Calculated properties

Calculations on the 119Sn Mössbauer spectrum of monoclinic Ag3Sn4 (space group C2/m) with r2SCAN yield a ⟨δ⟩ relative to CaSnO3 or SnO2 of 2.57 mm/s.

With r2SCAN, we obtain for the 119Sn Mössbauer spectrum of orthorhombic Y3Rh2Sn7 (space group Cmmm) a ⟨δ⟩ relative to CaSnO3 or SnO2 of 1.99 mm/s.

Calculations on the 119Sn Mössbauer spectrum of orthorhombic NbRh3Sn2 (space group Imma) with r2SCAN yield a ⟨δ⟩ relative to CaSnO3 or SnO2 of 1.40 mm/s.

Calculations on the 119Sn Mössbauer spectrum of tetragonal Sn4AsTe3 (space group P4/mmm) with r2SCAN+rVV10 yield a ⟨δ⟩ relative to CaSnO3 or SnO2 of 3.19 mm/s.